Calculated properties

According to r2SCAN with HSE06 band edges, Ag in an interstitial position (Ag_i) in t-ZrO2 (under the most favourable growth conditions for the dopant, Δμ_Ag = 0 eV relative to the elemental phase) (remark: a lower state may be missing; not checked against measurements) has a formation energy at the VBM for charge state +3 of -1.07 eV, a formation energy at the VBM for charge state +2 of 0.43 eV, a formation energy at the VBM for charge state +1 of 1.95 eV, a formation energy at the VBM for charge state 0 of 7.17 eV, a formation energy at the VBM for charge state -1 of 12.04 eV and a formation energy ΔEf with the Fermi level at the center of the bandgap of 4.80 eV.
According to r2SCAN with HSE06 band edges, Si-site Au (Au_Si) in alpha-Si3N4 (Wyckoff position 6c, coordinated by 4 N at an average distance of 1.74 Å, most favourable growth conditions, Δμ_Au = 0 eV and Δμ_Si = -1.6 eV relative to the elemental phases) (remark: the defect may not keep this charge in a larger cell; an unsure finite-size correction; not checked against measurements) has a formation energy at the VBM for charge state +3 of 7.81 eV.
At the r2SCAN with HSE06 band edges level, Mg on Y's site in YAG (Y3Al5O12) (Ia-3d) (in the growth that favours it most, with chemical potentials relative to the elements of -4.85 eV for Mg and -8.19 eV for Y) (remark: not checked against measurements) shows a formation energy at the VBM for charge state +1 of 2.13 eV, a formation energy at the VBM for charge state -1 of 3.89 eV and a formation energy ΔEf with the Fermi level at the center of the bandgap of 0.76 eV.
At the r2SCAN+rVV10 with HSE06 band edges level, interstitial Mo in zinc-blende InSb (F-43m) (in the growth that favours it most, with chemical potentials relative to the elements of 0 eV for Mo) (remark: an unsure finite-size correction; a lower state may be missing; not checked against measurements) shows a formation energy at the VBM for charge state +2 of 2.92 eV, a formation energy at the VBM for charge state +1 of 3.00 eV and a formation energy ΔEf with the Fermi level at the center of the bandgap of 3.18 eV.